{"formula": "a-SiO2 with an OH site density of 4.1 sites/nm²", "case": "reaction SiMe(NMe2)3 → SiC7H21N3(H)* (in which the surface's O-H bond parts, with what it took from the surface in brackets; SiMe(NMe2)3 = tris(dimethylamino)(methyl)silane), cell footprint 1.45 nm², gas pressure set to 10 Pa", "xc": "transition-state theory on HSE06-D3(BJ)//r2SCAN+rVV10", "remark": "r2SCAN+rVV10 missed its lab check on sticking probabilities; one patch of a glass that a learned potential made; the adsorbed and transition states count from slightly different forms of the surface; the product can fall back, so it assumes a further step that takes 1 s; the reference surface relaxed to a lower form; the slab has a lower form", "log10 of the net turnover frequency in s⁻¹ at 150 °C, neglecting competing reactions": 0.5, "log10 of the net turnover frequency in s⁻¹ at 250 °C, neglecting competing reactions": -2.6, "log10 of the net turnover frequency in s⁻¹ at 350 °C, neglecting competing reactions": -4.6, "log10 of the net turnover frequency in s⁻¹ at 450 °C, neglecting competing reactions": -6.1}